- tetragonal Li$_{8}$Pb (space group #139), constrained to the Li$_{8}$Ge lattice: r²SCAN density of electronic states g(E) within roughly 0.2 eV on either side of the Fermi level 0.341 states/eV per atom